Computed values

ordered Na2AgSb0.5As0.5 (Amm2) was studied in DFT-PBE, where its average distance from As to its 2 nearest neighbors equals 2.564 Å.
CaAs3 (C2/m) was studied in DFT (r2SCAN), where its average distance from As to its 2 nearest neighbors equals 2.451 Å.